First-principles data

bare bixbyite-type In₂O₃(111), reaction InCl3* + TMEDA(g) → InCl3(TMEDA)* (TMEDA = tetramethylethylenediamine) at a top In atom (originally bonded to 5 O), periodic surface cell, 1.78 nm² in area / RPBE//r2SCAN+rVV10 (remark: not checked against measurements; a state may be metastable; the last uptake includes an O atom's return to its site) / ligand-uptake reaction energy -0.76 eV
clean wurtzite ZnO(10-10) surface, reaction Zn(dmae)* + Hdmae(g) → Zn(dmae)2* + H* (on O) (dmae = 2-dimethylaminoethoxide) at a top Zn atom (originally bonded to 3 O), periodic surface cell, 1.34 nm² in area / ωB97M-V//r2SCAN+rVV10 (remark: not checked against measurements; crowded by its periodic images) / ligand-uptake reaction energy -2.64 eV
bare amorphous HfO2, reaction Hf(HCOO)2* + HCOOH(g) → Hf(HCOO)3* + H* (on O) at a top Hf atom (originally bonded to 5 O), 1.19 nm² cell / r2SCAN+rVV10 (remark: not checked against measurements; a state may be metastable; one patch of a glass that a learned potential made) / ligand-uptake reaction energy -0.93 eV
GaF₃(01-12) at its fivefold site, reaction Ga(hfac)* + F* + Hhfac(g) → Ga(hfac)2* + HF(g) at a top Ga atom (originally bonded to 5 F), periodic surface cell, 2.01 nm² in area / RPBE//r2SCAN+rVV10 (remark: not checked against measurements; a state may be metastable) / ligand-uptake reaction energy 2.25 eV
fluorinated α-Al₂O₃(0001) with 10.2×10¹⁴ F/cm², reaction Al(NH3)* + NH3(g) → Al(NH3)2* at a top Al atom (originally bonded to 3 F and 3 O), rebuilt surface, 1.37 nm² simulation cell / r2SCAN+rVV10 (remark: not checked against measurements; a state may be metastable; the starting site has a lower form; the surface has many rebuilt forms, and lower ones may exist) / ligand-uptake reaction energy -1.04 eV
ScF₃(100) at its fivefold site, reaction Sc(acac)* + F* + Hacac(g) → Sc(acac)2* + HF(g) at a top Sc atom (originally bonded to 5 F), periodic surface cell, 1.62 nm² in area / ωB97M-V//r2SCAN+rVV10 (remark: not checked against measurements; a state may be metastable; crowded by its periodic images) / ligand-uptake reaction energy 0.26 eV
bare β-Ga2O3(010), reaction Ga(OCH3)2* + CH3OH(g) → Ga(OCH3)3* + H* (on O) at a top Ga atom (originally bonded to 3 O), 1.37 nm² cell / r2SCAN+rVV10 (remark: not checked against measurements; the surface is metastable, as it has a lower form) / ligand-uptake reaction energy -1.44 eV
β-phase ZrF₄(-111), reaction ZrBr* + F* + SiBr4(g) → ZrBr2* + SiFBr3(g) at a top Zr atom (originally bonded to 6 F), periodic surface cell, 1.80 nm² in area / rev-vdW-DF2//r2SCAN+rVV10 (remark: not checked against measurements; a state may be metastable) / ligand-uptake reaction energy 0.13 eV
α-cristobalite SiO₂(101), θ(F) = 4.9 nm⁻², reaction Si* + F* + CH3COOH(g) → Si(CH3COO)* + HF(g) at a top Si atom (originally bonded to 3 O and 1 F), periodic surface cell, 1.63 nm² in area / rev-vdW-DF2//r2SCAN+rVV10 (remark: not checked against measurements) / ligand-uptake reaction energy 0.46 eV
AlOF in amorphous form, reaction Al(NMe2)2* + F* + Ga(NMe2)3(g) → Al(NMe2)3* + GaF(NMe2)2(g) at a top Al atom (originally bonded to 4 F and 2 O), rebuilt surface, 1.39 nm² simulation cell / r2SCAN+rVV10 (remark: not checked against measurements; a state may be metastable; one site of one small amorphous model) / ligand-uptake reaction energy 2.38 eV
α-AlF3(11-20), reaction Al* + F* + Al(CH3)3(g) → Al(CH3)* + AlF(CH3)2(g) at a top Al atom (originally bonded to 5 F), 1.39 nm² cell / r2SCAN+rVV10 (remark: not checked against measurements) / ligand-uptake reaction energy -0.29 eV
HfF₄(100) with one added HfF₄ unit, reaction Hf* + F* + SiI4(g) → HfI* + SiFI3(g) at the added Hf atom (originally bonded to 6 F), periodic surface cell, 1.52 nm² in area / RPBE//r2SCAN+rVV10 (remark: not checked against measurements) / ligand-uptake reaction energy -0.02 eV
β-phase ZrF₄(100), reaction Zr(C2H5)3* + F* + Zn(C2H5)2(g) → Zr(C2H5)4* + ZnF(C2H5)(g) at a top Zr atom (originally bonded to 6 F), periodic surface cell, 1.54 nm² in area / HSE06-D3(BJ)//r2SCAN+rVV10 (remark: not checked against measurements) / ligand-uptake reaction energy 2.72 eV
InF₃(01-12) slab, reaction In(CO)* + CO(g) → In(CO)2* at a top In atom (originally bonded to 6 F), periodic surface cell, 1.17 nm² in area / ωB97M-V//r2SCAN+rVV10 (remark: not checked against measurements; a state may be metastable) / ligand-uptake reaction energy 1.05 eV
LaF₃(0001) slab, reaction La* + F* + C2H6(g) → La(C2H5)* + HF(g) at a top La atom (originally bonded to 9 F), periodic surface cell, 1.33 nm² in area / ωB97M-V//r2SCAN+rVV10 (remark: not checked against measurements) / ligand-uptake reaction energy 2.97 eV
NiCl2(10-14) with one added NiCl2 unit, reaction Ni(CO)* + CO(g) → Ni(CO)2* at the added Ni atom (originally bonded to 4 Cl), 1.44 nm² cell / HSE06-D3(BJ)//r2SCAN+rVV10 (remark: not checked against measurements; another spin state is close in energy) / ligand-uptake reaction energy -0.34 eV